According to DFT (r2SCAN), In₂ZrF₆ in C2/m has an orientationally averaged effective hole mass (harmonic average) of 0.951 m0.

At the DFT (r2SCAN) level, Cs₄Zn₂SnSi in Amm2 shows an orientationally averaged effective hole mass (harmonic average) of 0.733 m0, a maximum zone-centre vibrational frequency of the computational cell of 335.6 cm-1 and a ΔH_mix relative to Cs₂ZnSi (Cmcm) and Cs₂ZnSn (Cmcm) of -2.898 meV per atom.

According to DFT (r2SCAN), Cs₄Cu₄Te₃Se in Cm (remark: doubtful) has an orientationally averaged effective hole mass (harmonic average) of 0.612 m0.

According to r2SCAN+rVV10, MgOCl in C2/m (remark: doubtful) has an orientationally averaged effective hole mass (harmonic average) of 1.613 m0.